First-principles data

Q: What does PBEsol give for C substituting for N (site 4 of 4) in α-Si3N4 [P31c] (1 in 16)?
A: The lattice parameter a is 7.812 Å, the c is 5.639 Å, the doped-site bond distance d_avg, averaged over the 3 nearest neighbours is 1.813 Å and the per-atom volume change ΔV/V_0 is 1.016 %.

Q: What does PBEsol give for tetragonal MnAu2 [I4/mmm]?
A: The lattice parameter a is 3.334 Å, the c is 8.631 Å, the calculated density is 15.54 g/cm³, the average nearest-neighbor distance is 2.736 Å and the minimum interatomic distance is 2.736 Å.
When it is measured, a = 3.363 Å (body-centred tetragonal, powder, Debye-Scherrer X-ray diffraction) and the density is 15.33 g/cm³ (body-centred tetragonal, powder, Debye-Scherrer X-ray diffraction).